First-principles data

We ran HSE06 on a regular C-C bond with added S near the interface of SiO2 on the polar faces of 4H-SiC (model 4) (d = 1.1 Å into 4H-SiC, interface 1: SiO2/Si-face 4H-SiC(0001)) (remark: one site in one model; the defect moves or rebonds away from this site; not checked against measurements) and found that its binding energy with respect to atomic S (positive = exothermic binding), q = +2 → +2 is 1.59 eV, its binding energy with respect to atomic S (positive = exothermic binding), q = +1 → +1 is 2.43 eV, its binding energy with respect to atomic S (positive = exothermic binding), q = 0 → 0 is 1.42 eV, its binding energy relative to an isolated S atom (positive if bound) with the Fermi level at the 4H-SiC valence band maximum is 1.59 eV, its BE w.r.t. free S atom (positive = bound, midgap E_F in 4H-SiC) is 1.42 eV and its BE w.r.t. free S atom (positive = bound, E_F at 4H-SiC CB edge) is 1.42 eV.
When an O vacancy with added S near the interface of amorphous HfO2 on amorphous In2O3 (5.4 Å into the amorphous HfO2 from interface 1) is calculated with HSE06 (remark: one site in one model; not checked against measurements), the binding energy with respect to atomic S (positive = exothermic binding), q = +1 → +1 is 3.56 eV and the binding energy with respect to atomic S (positive = exothermic binding), q = 0 → 0 is 5.43 eV.
We ran HSE06 on a V_As–S complex near the interface of Al2O3 with As-terminated In0.5Ga0.5As(001) (d = 1.1 Å into In0.5Ga0.5As, interface 1: upper As-term. In0.5Ga0.5As(001)/Al2O3) (remark: one site in one model; not checked against measurements) and found that its binding energy with respect to atomic S (positive = exothermic binding), q = +1 → +1 is 5.19 eV, its binding energy relative to an isolated S atom (positive if bound) with the Fermi level at the valence band maximum of In0.5Ga0.5As is 4.85 eV, its E_b vs. free S atom (E_F = E_v + E_g/2 in In0.5Ga0.5As, > 0 if bound) is 5.19 eV and its sulfur binding energy referenced to the isolated atom in the n-type limit (Fermi energy at the CBM of In0.5Ga0.5As, positive if favorable) is 5.19 eV.
When a near-interface Si dangling bond (back bonds to two Si, one O) with S added, HfO2/SiO2 on Si(001) (top interface SiO2/Si(001), no. 1, 0.6 Å on the Si side) is calculated with HSE06 (remark: one site in one model; the site was built around H, so may be tight; a lower structure may be missing; the passivant also bonds to other atoms; its rebonding leaves an atom further out short of a bond; not checked against measurements), the binding energy with respect to atomic S (positive = exothermic binding), q = 0 → 0 is 3.42 eV and the E_bind (isolated S atom reference, E_F = E_VBM(Si), > 0 if bound) is 3.02 eV.